DFT results

Compound, Case, Theory, Mean Zr–O_carboxyl distance [Å], Average Zr–OH bond length [Å], ⟨r(Zr–OH2)⟩ [Å], Total number of HBs donated to the outer solvating waters, H-bond count with outer waters (solute as acceptor)
aqueous [Zr(C3H3O4)(OH)(H2O)5]²⁺, "dodecahedral, singlet, ligand bound by 2 carboxyl O, protonated at carboxyl O; ligand, in any protonation state: malonate", B3LYP-D4/C-PCM with 12 explicit outer waters, 2.198, 2.027, 2.288, 9, 3